DFT results

Formula & Symmetry & Functional & Heat of formation [eV/atom] \\
\hline
RhMgLiF6 & #102 & r2SCAN & -2.81 \\
Ir2Rh4Sc2B & #139 & r2SCAN & -0.82 \\
Ba5Au2Sn & I4/mcm & r2SCAN & -0.67 \\
CmZr2F12 & #12 & r2SCAN & -3.83 \\
Sr2PtRuO6 & C2/m & r2SCAN & -1.86 \\
InScLa2O & #123 & r2SCAN & -1.54 \\
NpK2SbTe4 & #10 & r2SCAN+rVV10 & -1.01 \\
Ti2RhC & R-3m & r2SCAN & -0.80 \\